{"formula": "FeC2O4·2H2O", "sg": "C2/c", "xc": "r2SCAN+U+rVV10", "electron density of states mass [m_e]": 3.1, "effective density of conduction states at 300 K [per cm³]": 1.4e+20, "distance to the next conduction band of its spin [eV]": 0.06, "hole density of states mass [m_e]": 31, "effective density of valence states at 300 K [per cm³]": 4.4e+21, "distance to the next valence band of its spin [eV]": 0.00}
{"formula": "NdAlH6", "sg": "R-3m, rhombohedral", "xc": "r²SCAN", "mean Bader basin volume (Nd) [Å³]": 17.9, "mean Bader basin volume (Al) [Å³]": 4.4, "mean Bader basin volume (H) [Å³]": 8.6}
{"formula": "RbNpSbO6", "sg": "Imma, orthorhombic", "case": "recoil-free γ-ray resonance absorption by neptunium-237", "xc": "r²SCAN", "isomer shift against NpAl2 (Np) [mm/s]": -62}
{"formula": "WMo2", "sg": "Fmmm, orthorhombic", "xc": "r²SCAN", "elastic constant (C44) [GPa]": 170, "elastic constant (C55) [GPa]": 120, "elastic constant (C66) [GPa]": 122}
{"formula": "BaVO3(IO3)", "sg": "P1, triclinic", "xc": "r²SCAN", "electron density of states mass [m_e]": 4.5, "effective density of conduction states at 300 K [per cm³]": 2.4e+20, "distance to the next conduction band [eV]": 0.61, "hole mass [m_e]": 4.3, "hole density of states mass [m_e]": 9.2, "effective density of valence states at 300 K [per cm³]": 7e+20}
{"formula": "Cs2AgHgF6", "sg": "I4/mmm, tetragonal", "xc": "r²SCAN", "hole mass (in the ab plane) [m_e]": 1.7, "hole mass (along c) [m_e]": 3.0}
{"formula": "C12H22N4", "sg": "P-1, triclinic", "xc": "r2SCAN+rVV10", "theoretical band gap [eV]": 3.29}
{"formula": "CrMnFeAl", "sg": "R3m", "xc": "r²SCAN", "permittivity at 633 nm (ε1)": 6.3, "permittivity at 633 nm (ε2)": 26}
{"formula": "YPd5Si", "sg": "P4/mmm, tetragonal", "xc": "r²SCAN", "elastic constant (C11) [GPa]": 221, "elastic constant (C12) [GPa]": 144, "elastic constant (C13) [GPa]": 104, "elastic constant (C33) [GPa]": 243, "elastic constant (C44) [GPa]": 54.0, "elastic constant (C66) [GPa]": 95.0}
{"formula": "Mg3In2Sn3", "sg": "Immm, orthorhombic", "xc": "HSE", "theoretical band gap [eV]": 0.00}
{"formula": "Mg8Ag2In", "sg": "Imm2, orthorhombic", "xc": "r²SCAN", "elastic constant (C44) [GPa]": 17.6, "elastic constant (C55) [GPa]": 27.6, "elastic constant (C66) [GPa]": 23.8}
{"formula": "Ag2Au3Zn4", "sg": "C2/m, monoclinic", "xc": "r²SCAN", "unscreened plasma energy of free electrons [eV]": 8.46, "least unscreened plasma energy over polarisations [eV]": 7.64, "lowest plasmon [eV]": 11.24, "plasmonic quality −ε1/ε2 at 633 nm": 3.6, "sunlight absorbed by an opaque piece [%]": 18, "daylight through a 10 nm film [%]": 45}
{"formula": "SrVTeO6", "sg": "P312", "xc": "r²SCAN", "gap slope with pressure [meV/GPa]": -3.4, "theoretical gap slope with log volume [eV]": 0.32, "theoretical least direct gap slope with log volume [eV]": 0.33, "log moment slope with log volume": 0.18, "hydrostatic bulk modulus [GPa]": 92.4}
{"formula": "LaCeF6", "sg": "Amm2, orthorhombic", "xc": "r2SCAN+U shifted to the HSE06 gap", "onset of direct absorption at 1 per μm [eV]": 7.38, "theoretical onset above band gap [eV]": 2.61, "onset of direct absorption at 10 per μm [eV]": 9.72, "direct absorption at 589 nm [per μm]": 0.00, "efficiency of an ideal solar cell 0.5 μm thick by direct absorption [%]": 0.0}
{"formula": "Pd5CuSb", "sg": "P4/mmm, tetragonal", "xc": "r²SCAN", "mean Bader basin volume (Pd) [Å³]": 16.9, "mean Bader basin volume (Cu) [Å³]": 11.7, "mean Bader basin volume (Sb) [Å³]": 18.0}
{"formula": "ZrNbO4", "sg": "I41md, tetragonal", "xc": "r²SCAN", "net moment [μB per atom]": 0.17}